Crystal; Case; Theory; Remark; Highest occupied eigenvalue aligned to the electrostatic vacuum potential on the atom's side [eV]; Lowest unoccupied eigenvalue aligned to the electrostatic vacuum potential on the atom's side [eV]
one Pb atom on free-standing monolayer 1H-MoSe2 with two Se vacancies, one in each face and as close as they can be; where it lands, in a periodic sheet of 79 atoms; r2SCAN+rVV10; -; -4.96; -4.31
one Nb atom on suspended single-layer 1H-MoTe2 with two vertically aligned Te vacancies, one per face; where it lands, in a periodic sheet of 61 atoms; r2SCAN+rVV10; -; -4.57; -4.00
one Cd atom on a free-standing octahedral (1T) SnS2 monolayer missing one S atom from the upper face and a nearest S atom from the lower face; where it lands, in a periodic sheet of 46 atoms; HSE06+rVV10 on r2SCAN+rVV10 geometries; -; -5.98; -4.67
one Zr atom on a free-standing octahedral (1T) SnS2 monolayer missing one S atom from the upper face and a nearest S atom from the lower face; where it lands, in a periodic sheet of 46 atoms; r2SCAN+rVV10; -; -6.02; -4.80
one Fe atom on a free-standing 1H-MoSe2 sheet missing one complete MoSe_6 trigonal prism; where it lands, in a periodic sheet of 74 atoms; HSE06+rVV10 on r2SCAN+rVV10 geometries; -; -5.70; -5.14
1H-WSe2 monolayer, free-standing, with two side-by-side Se vacancies in the upper Se plane and one Nb atom; where it lands from above, in a periodic sheet of 79 atoms; HSE06+rVV10 on r2SCAN+rVV10 geometries; -; -4.76; -3.96
one Cd atom on free-standing monolayer 1H-MoTe2 with one Mo vacancy; where it lands, in a periodic sheet of 62 atoms; HSE06+rVV10 on r2SCAN+rVV10 geometries; -; -4.89; -4.08
one Hf atom on suspended single-layer 1H-MoTe2 with two vertically aligned Te vacancies, one per face; where it lands, in a periodic sheet of 61 atoms; r2SCAN+rVV10; -; -4.69; -3.83
one Ca atom on a free-standing octahedral (1T) HfS2 monolayer missing one S atom from the upper face and a nearest S atom from the lower face; where it lands, in a periodic sheet of 46 atoms; r2SCAN+rVV10; the spin state depends on the k-mesh; -4.09; -3.97
Pb adatom on free-standing single-layer hexagonal BN with a four-atom vacancy (one N plus its three nearest neighbours) whose 6 rim atoms are singly H-terminated; where it lands, in a periodic sheet of 74 atoms; HSE06+rVV10 on r2SCAN+rVV10 geometries; -; -4.22; -2.28